Simulation summary

A full inhibitor layer of 2,2,6,6-tetramethyl-3,5-heptanedione (enol) (bound by Hthd → C11H19O2* + ½ H2) on clean molybdenum (110) surface (surface cell area 1.54 nm², 1.3 molecules nm⁻²) was studied in r²SCAN+rVV10 (remark: this method missed its lab check on layers' densities and losses), where its mean reaction energy per molecule equals -3.82 eV and its reaction energy of putting back the most weakly held molecule equals -3.82 eV.